{"formula": "ordered Ga0.75Al0.25P", "sg": "P-43m, No. 215", "case": "boron at an interstitial site, an ordered alloy", "xc": "r²SCAN", "net atomic charge of B from Bader analysis, defect charge state +3 [e]": 0.37, "net atomic charge of B from Bader analysis, defect charge state +1 [e]": 0.14, "net atomic charge of B from Bader analysis, defect charge state 0 [e]": 0.28, "net atomic charge of B from Bader analysis, defect charge state -1 [e]": -0.23}
{"formula": "zinc-blende ZnS", "sg": "F-43m", "case": "B on S's site", "xc": "r²SCAN", "remark": "this charge state isn't settled", "net atomic charge of B from Bader analysis, defect charge state +3 [e]": 0.94, "net atomic charge of B from Bader analysis, defect charge state 0 [e]": -0.60, "net atomic charge of B from Bader analysis, defect charge state -1 [e]": -0.67, "net atomic charge of B from Bader analysis, defect charge state -2 [e]": -0.70}